{"compound": "ZnCN2", "space_group": "I-42d, no. 122", "method": "a calculation of effective masses (r²SCAN on HSE06's structure, without spin-orbit coupling)", "vertical energy spacing from the valence band edge to the next band below [eV]": 0.30}
{"compound": "ordered Ga0.25Al0.75N", "space_group": "P63mc, no. 186", "method": "r2SCAN", "vertical energy spacing from the valence band edge to the next band below [eV]": 0.09}
{"compound": "Li2AlBS4", "space_group": "I-4", "method": "a calculation of effective masses (r²SCAN on HSE06's structure, without spin-orbit coupling)", "vertical energy spacing from the valence band edge to the next band below [eV]": 0.32}
{"compound": "SrO", "space_group": "P63/mmc, no. 194", "method": "a calculation of effective masses (r²SCAN on HSE06's structure, without spin-orbit coupling)", "vertical energy spacing from the valence band edge to the next band below [eV]": 0.81}
{"compound": "8H-SiC", "method": "a calculation of effective masses (r²SCAN on HSE06's structure, without spin-orbit coupling)", "vertical energy spacing from the valence band edge to the next band below [eV]": 0.00}
{"compound": "ordered Na0.75Li0.25PtAsS2", "space_group": "P1, no. 1", "method": "r2SCAN", "vertical energy spacing from the valence band edge to the next band below [eV]": 0.01}
{"compound": "BaPb2O3", "space_group": "P-3, no. 147", "method": "r2SCAN", "vertical energy spacing from the valence band edge to the next band below [eV]": 0.92}
{"compound": "Cs2Rb3Na2Ag8V5O20", "space_group": "I222, no. 23", "method": "r²SCAN+rVV10", "vertical energy spacing from the valence band edge to the next band below [eV]": 0.27}
{"compound": "Y2GeO5", "space_group": "C2/c", "method": "r2SCAN", "vertical energy spacing from the valence band edge to the next band below [eV]": 0.23, "minimum splitting between the top two valence bands near the VBM [eV]": 0.10, "absolute VBM offset between spin channels [eV]": 0.00}